Calculated properties

r2SCAN run on BeLu2P2S (P-6m2) finished: lattice constant a = 4.027 Å, lattice constant c = 10.08 Å, density = 5.312 g/cm³, mean distance to the nearest neighbour = 2.358 Å
PBEsol run on Ru5Mo (P-3m1, No. 164), in the unit cell of Ru5Co finished: calculated band gap = 0.0 eV
PBE run on LaFeSi (P4/nmm, No. 129), pressurized to 5 GPa finished: density of states within about 0.2 eV of the Fermi level = 0.850 states/eV per atom
PBEsol run on RuNiAl4 (R-3m, No. 166), under biaxial strain of +3% in the (10-10) plane, other dimensions fixed finished: density of states within about 0.2 eV of the Fermi level = 0.560 states/eV per atom, energy relative to the unstrained cell = 22.49 meV/atom, mean in-plane stress, positive in tension = 7.297 GPa
rigid-ion Morse (force field) run on ordered Mg0.5Zn0.5O (R3m, No. 160), pressurized to 2 GPa finished: volume = 12 Å³/atom
PBE run on LuTaO4 (P-4m2, No. 115) (remark: without LO-TO splitting) finished: highest zone-center phonon = 638 cm-1
SCAN run on Sn3S4Se2 (P3m1, No. 156) (remark: doubtful: it includes the strain energy of another functional's geometry) finished: formation energy = -0.4 eV/atom
PBE run on BaSrCaMgSi2O8 (P3m1, No. 156), -3% [0001] uniaxial strain finished: lattice constant a = 5.565 Å, lattice constant c = 6.769 Å, density = 4.331 g/cm³, mean distance to the nearest neighbour = 1.835 Å, shortest distance from Si to its first shell of neighbours = 1.597 Å, longest distance from Si to its first shell of neighbours = 1.656 Å
PBE run on KAgO (F-43m, No. 216) finished: lowest optical phonon at the zone centre (negative if imaginary) = 64.41 cm⁻¹
r2SCAN run on KYSn2O6 (Amm2, No. 38), pressurized to 5 GPa finished: longest distance from Y to its first shell of neighbours = 2.428 Å, change in volume = -3.120 %
PBEsol run on Zr3GeO8 (R-3m, No. 166) finished: formation energy = -2.9 eV/atom
GFN1-xTB (tight binding) run on zinc blende GaAs (F-43m, No. 216), biaxial ε∥ = -1.5%, (001) plane finished: energy relative to the unstrained cell = 2.902 meV/atom, mean in-plane stress, positive in tension = -1.324 GPa
PBE run on HfIr2NiSi4 (Pm), +1.6% biaxial strain in the (010) plane, other dimensions held finished: density of states within about 0.2 eV of the Fermi level = 0.522 states/eV per atom, energy relative to the unstrained cell = 7.320 meV/atom, mean in-plane stress, positive in tension = 4.825 GPa
r²SCAN+D3(BJ)-ATM run on La2YAl3O9 (P-3m1, No. 164) finished: bulk modulus = 218 GPa
PBE+D3(BJ) run on AlB3P4 (Pmm2), at 1 GPa finished: volume = 16 Å³/atom
LDA run on HfZrTiSiO8 (P2, No. 3), biaxial ε∥ = +2%, (100) plane finished: calculated band gap = 2.6 eV